Compound; Space group; System; Theory; Remark; Result
rhombohedral Al5Mo; R-3c, rhombohedral; Al_i center; LAK + defect scattering theory; "not checked against measurements; a host atom left its site as it relaxed; may depend on the cell's size; another form has nearly the same energy; may not be converged with the cell's size"; average residual resistivity per at.% over crystal directions, dilute limit 22.6 μΩ cm per at.%
amorphous HfO2 with 6.7 OH per nm²; -; "H2O adsorbed on a full inhibitor layer of methanesulfonic acid (bound by MeSO3H + OH* → CH3SO3* + H2O; 4.2 per nm²), 1.19 nm² cell, gas at 10 Pa"; transition-state theory on r2SCAN+rVV10; "this method missed its lab check on layers' densities and losses; one patch of a glass that a learned potential made"; log10 θ_mol,eq (fractional, non-reactive) at 250 °C -3.1
5-layer stack of WSe2 in AbA CaC BcB CaC AcA stacking; -; sites lettered from the bottom, anions in capitals; r2SCAN+rVV10; not checked against measurements; "difference in mean electrostatic potential at the atomic sites (layer 5 minus layer 4, counted from the bottom) -8.0 mV; charge transfer (CT) in electrons from lower layer 4 to upper layer 5 0.08 ×10¹² cm⁻²"
Ru50Zr50, amorphous phase; -; without spin; RPBE on rescaled r2SCAN cells; "not checked against measurements; a learned potential made the glass"; material density 8.55 g/cm^3
R3m InGaZnO4 with 25% of the Ga atoms replaced by Ta (3.1×10²¹ cm⁻³); -; crystal with Ga and Zn in separate layers, periodic array of neutral dopants, at the undoped r2SCAN lattice, no spin-orbit coupling; r²SCAN; "the same calculation in HSE06 missed its lab check; dopant states pin the Fermi level, so the carrier count is an estimate"; "electron optical mass parallel to c for the rigid-band host at equal carrier concentration 0.979 m0; basal-plane (⊥ c) electron conductivity mass of the pristine host under equivalent rigid-band n-type doping 0.595 m0"
clean Ir(111); -; "O atom (bonded to C; O-C 1.17 Å; one of 3 alike) of intact adsorbed Mo(CO)6, coverage 0.98 per nm²"; r2SCAN ΔSCF on r2SCAN+rVV10 geometries; "not checked against measurements; at best metastable, as a reacted form is lower"; "shift in oxygen 1s binding energy, referred to the vacuum level by adding the adsorbate-free surface's work function, from that of oxygen bonded to carbon in molybdenum hexacarbonyl vapor -3.08 eV; initial-state part of the O 1s shift (relative to O bonded to C in gaseous hexacarbonylmolybdenum, after adding the adsorbate-free surface's work function) -0.59 eV; final-state (screening) part of the O 1s shift (relative to O bonded to C in gaseous hexacarbonylmolybdenum, after adding the adsorbate-free surface's work function) -2.49 eV"
clean Ru(0001); -; "HfI4 adsorbed on a full inhibitor layer of acetylacetone (enol) (bound by Hacac → C5H7O2* + ½ H2; 2.5 per nm²), 1.57 nm² cell, gas at 10 Pa"; transition-state theory on optB88-vdW//r2SCAN+rVV10; "not checked against measurements; with estimated vibrations"; log10 θ_mol,eq (fractional, non-reactive) at 250 °C -6.4
clean Cu2O(111); -; ordered monolayer of the amine C4H11N (R-NH2 → RNH2*, R = butyl), 4.84 molecules per nm², 3 per cell; BEEF-vdW on rev-vdW-DF2 geometries; "not checked against measurements; a non-stoichiometric surface may be more stable; not every molecule is bonded to the surface; includes a rearrangement of the surface"; ΔE_rxn per molecule (vs uncoated surface + gas, negative if favourable) -1.27 eV
ZrO2 (Pbcn, SG 60) with tin at 18.8% of cation sites; -; stress-free, one quasi-random Zr26Sn6O64 cell; PBEsol; not checked against measurements; "pseudocubic short-axis length 4.963 Å; median of the three pseudocubic lattice parameters 5.194 Å; longest pseudocubic lattice parameter 5.669 Å"
bare Mo(110); -; "trimethylindium adsorbed on a full inhibitor layer of (dimethylamino)trimethylsilane (bound by SiMe3(NMe2) → SiC5H14N* + ½ H2; 2.0 per nm²), less one molecule per cell,, 1.54 nm² cell, gas at 10 Pa"; transition-state theory on optB88-vdW//r2SCAN+rVV10; "not checked against measurements; with estimated vibrations"; log10 θ_mol,eq (fractional, non-reactive) at 250 °C -6.3
bare TiN(100); -; "RuO4 adsorbed on a full inhibitor layer of benzotriazole (bound by benzotriazole → C6H4N3* + ½ H2; 5.0 per nm²), 1.78 nm² cell"; transition-state theory on r2SCAN+rVV10; "not checked against measurements; it binds more strongly between the inhibitors; the adsorbed precursor is ionized, so this holds only at about one per cell; with estimated vibrations"; "Arrhenius activation energy for molecular desorption (250 °C) 0.68 eV; base-10 logarithm of the Arrhenius A factor for non-dissociative desorption in s⁻¹ at 250 °C 15.4; log10 of the rate coefficient for molecular desorption in s⁻¹ at 150 °C 7.3; log10 of the rate coefficient for molecular desorption in s⁻¹ at 250 °C 8.8; log10 of the rate coefficient for molecular desorption in s⁻¹ at 350 °C 9.9"
Cs–Cs pair (neutral atoms, isolated); -; lowest electronic state found, relative to the separate atoms; scalar-relativistic Hartree-Fock; not checked against measurements; "interaction energy at a separation of 2.4 Å 6.810 eV; interaction energy at a separation of 2.6 Å 4.214 eV; interaction energy at a separation of 2.8 Å 2.721 eV; interaction energy at a separation of 3 Å 1.816 eV; interaction energy at a separation of 3.25 Å 1.162 eV; interaction energy at a separation of 3.5 Å 0.777 eV"
polar orthorhombic (Pca21) HfO2 with La on 6.25% of the cation sites and compensating vacancies on 1.56% of the O sites; -; (001) film at +2% biaxial strain, one quasi-random Hf30La2O63 cell, single domain, axis 1 the long one and 3 along the polarization as counted from fluorite; PBEsol; not checked against measurements; "elastic stiffness C11 220 GPa; elastic stiffness C22 334 GPa; elastic stiffness C33 327 GPa; elastic stiffness C23 103 GPa; elastic stiffness C13 66 GPa; elastic stiffness C12 69 GPa"
gaseous CoH2Cl; -; name: chlorodihydridocobalt; ωB97M-V without VV10//ωB97X-D3(BJ); "not checked against measurements; a ground state's spin is unsure; a species has a lower, rearranged form"; mean electronic polarisability at zero frequency 6.74 Å^3
diamond (carbon); -; S_C center, in its lowest form at each charge; DD-r2SCAN; -; "Ω_rel at q = 0 8.4 Å^3; lowest (most negative or least positive) strain derivative of the formation energy among defect orientations, (001) biaxial tension, q = 0 -705 meV/%; upper bound over defect orientations of the formation energy change per unit tensile biaxial strain in the (001) plane, defect charge 0 -303 meV/%; rate of change of the formation energy with uniaxial-stress tensile strain along [110], q = 0, lowest value over orientations -563 meV/%; maximum ∂E_form/∂ε over orientations, uniaxial tension along [110] with lateral relaxation, charge state 0 -134 meV/%"
a-InGaZnO (In:Ga:Zn = 1:1:4); -; "Zn atom (bonded to 4 O; 3.34 Å from the defect) at an O vacancy (charge 0; the missing O was bonded to 4 Zn; nearest metals Zn at 1.5 Å, Zn at 1.8 Å, Zn at 1.9 Å, Zn at 3.2 Å and Zn at 3.3 Å)"; LAK on r2SCAN geometries; "such values missed their lab check; a learned potential made the glass"; electric quadrupole interaction constant C_Q(⁶⁷Zn) -34.8 MHz
interstitial B at the Σ9 symmetric tilt grain boundary (221)[1-10] in RuAl (CsCl prototype); -; one solute atom per 0.80 nm²; RPBE; not checked against measurements; Rice-Wang change in work of separation per solute atom, solute at its most stable site on either fracture surface (negative if embrittling) -0.21 eV
hexagonal GaN (P63mc) with Ge substituting for 2.78% of the N atoms (1.2×10²¹ cm⁻³); -; periodic array of neutral dopants, at the undoped r2SCAN lattice, no spin-orbit coupling; HSE06 on r2SCAN geometries; "not checked against measurements; one dopant per cell can't show mixed charge states"; ratio of free-carrier concentration in the host bands to dopant concentration 0.00
zinc-blende Si0.5Ge0.5; -; N_Si center, an ordered alloy, in its lowest form at each charge; HSE06; "the same atoms are lower as another defect; not checked against measurements"; "E_f(strained) − E_f(unstrained) for q = -1 at E_F = E_VBM, hydrostatic ΔV/V_0 = -1.5% -149 meV; E_f(strained) − E_f(unstrained) for q = -1 at E_F = E_VBM, hydrostatic ΔV/V_0 = +1.5% 137 meV; E_f(ε) − E_f(0) for charge state q = -1 with E_F at the VBM, biaxial strain ε = -2% in the (001) plane, most favorable orientation -401 meV; E_f(ε) − E_f(0) for charge state q = -1 with E_F at the VBM, biaxial strain ε = +2% in the (001) plane, most favorable orientation 26 meV; formation energy at -1% strain under [110] uniaxial stress relative to the unstrained crystal, charge state -1, energetically most favourable orientation, Fermi level at the valence band maximum -203 meV; formation energy at +1% strain under [110] uniaxial stress relative to the unstrained crystal, charge state -1, energetically most favourable orientation, Fermi level at the valence band maximum -59 meV"
the gas-phase reaction [AlHMe2]2 → 2 AlHMe2; -; -; a collision-limit estimate on PBE0-D3(BJ); not checked against measurements; "upper bound on log10(k∞/s⁻¹) at 200 °C 2.5; upper bound on log10(k∞/s⁻¹) at 300 °C 5.4; upper bound on log10(k∞/s⁻¹) at 400 °C 7.4"
amorphous InGaZnO4 with an areal OH density of 6.9 groups/nm²; -; "reaction O-H* + O-Si(SiCl3)Cl2* → (O)2Si(SiCl3)Cl* + HCl (later ligand exchange; following O-H* + Si2Cl6 → O-Si(SiCl3)Cl2* + HCl; the grafted Si is bonded to one O of the surface; SiCl3 = trichlorosilyl), 1.16 nm² cell"; RPBE//r2SCAN+rVV10; "not checked against measurements; may be largely strain; one patch of a glass that a learned potential made"; "reaction energy to the separated products 0.08 eV; pre-desorption reaction energy (to adsorbed products) -0.04 eV; energy cost of desorbing the gaseous product from the surface 0.12 eV"
1,3-dimethylimidazol-2-ylidene adsorbed on amorphous SiO2 with 4.1 OH per nm²; -; coverage 0.69 per nm², intact; RPBE-D3//r2SCAN+rVV10; "the same calculation in r2SCAN+rVV10 missed its lab check; one small patch, and a learned potential made the glass; the surface is metastable, as it has a lower form; at best metastable, as a reacted form is lower in r2SCAN+rVV10"; E_ads (negative for stable adsorption) -1.16 eV
SiHN(CH3)2 on Ni-terminated δ-Ni2Si(100), indexed with b < a < c; -; -; RPBE//rev-vdW-DF2; the same calculation in rev-vdW-DF2 missed its lab check; energy of formation from CH4(g), NH3(g), SiH4(g) and H2(g) 1.04 eV
5-layer stack of GaS in AbbA BccB CaaC AbbA BccB stacking; -; sites lettered from the bottom, anions in capitals; rev-vdW-DF2 with spin-orbit coupling; not checked against measurements; "conduction band minimum at Γ relative to the top vacuum level -4.222 eV; fraction of the CBM state localized on layer 1 from the bottom 18 %; fraction of the CBM state localized on layer 2 from the bottom 28 %; fraction of the CBM state localized on layer 3 from the bottom 26 %; fraction of the CBM state localized on layer 4 from the bottom 18 %; fraction of the CBM state localized on layer 5 from the bottom 9 %"
an isolated pair of neutral Mo and Te atoms; -; lowest electronic state found, relative to the separate atoms; scalar-relativistic Hartree-Fock; not checked against measurements; "interaction energy at a separation of 0.35 Å 8509.5 eV; interaction energy at a separation of 0.4 Å 5849.5 eV; interaction energy at a separation of 0.45 Å 4209.6 eV; interaction energy at a separation of 0.5 Å 3131.8 eV; interaction energy at a separation of 0.6 Å 1808.9 eV; interaction energy at a separation of 0.7 Å 1049.8 eV"
anatase titanium dioxide; -; Cu_Ti center, charge 0, spin 3/2, about C2v symmetry, nucleus: Cu with 6 O at 1.96 to 2.02 Å, part of the defect and with the most spin; PBEsol on HSE06 geometries; "transition-metal guests' couplings missed their lab check; a lower, rearranged state exists; the orbital term is left out, and may be large"; dipolar ⁶³Cu hyperfine coupling A_dip (A∥ = A_iso + 2A_dip) 2.32 MHz
gas-phase ion-pair formation e⁻ + MoCl4(OMe) → MoCl4⁻ + OCH3⁺ (rearranged) + e⁻; -; -; B2GP-PLYP-D3(BJ)//ωB97X-D3(BJ); not checked against measurements; thermochemical onset at 0 K 6.99 eV
CrB-type CaSi; Cmcm; axes c < a < b; RPBE + Boltzmann transport with electron-phonon scattering; the same calculation in r2SCAN missed its lab check; "electron-phonon resistivity at 295 K along [100] 39.6 μΩ-cm; phonon-limited electrical resistivity along b at 295 K 63.4 μΩ-cm; phonon-limited electrical resistivity along c at 295 K 23.6 μΩ-cm; phonon-limited resistivity 3/Tr(σ) at 295 K 36.0 μΩ-cm; phonon-limited electron mean free path at 295 K, calculated as ρλ divided by the phonon-limited resistivity 7.45 nm"
Ir_2 on Ge(100)-(2×1) fully terminated by H at one H per dimer atom; -; lowest form found, including any reaction with the surface; PBEsol; "the same calculation in r2SCAN+rVV10 missed its lab check; may include a change of the surface itself; it reacts with the surface, and a lower structure may well be missing"; "energy released per atom when isolated adatoms aggregate into the cluster (positive if exothermic) 0.79 eV; E/atom above the bulk metal 1.36 eV; E_bind per atom, free-atom reference (positive = stable) 7.02 eV"
isolated neutral K–Hg atom pair; -; lowest electronic state found, classical scattering by the repulsive part of the potential, by centre-of-mass energy; scalar-relativistic MP2; "not checked against measurements; less sure, as one determinant describes the pair poorly"; elastic momentum-transfer cross section Q_m at 3000 eV 0.805 Å²
MoF5 adsorbed on Si-terminated Mo3Si(110); -; -; rev-vdW-DF2; "this method missed its lab check; some starts fell apart, so it may be short-lived"; "adsorption energy (negative values indicate binding) -2.89 eV; formation energy with Mo(s), HF(g) and H2(g) as reference states -3.51 eV"
(10-14) NiCl2 with one additional NiCl2 unit; -; reaction Ni* + 2 Cl* + Hhfac(g) → NiCl(hfac)(g) + HCl(g) at the added Ni atom (originally bonded to 4 Cl), 1.44 nm² cell; ωB97M-V//r2SCAN+rVV10; r2SCAN+rVV10 missed its lab check on which materials etch; overall ΔE per removed atom 1.20 eV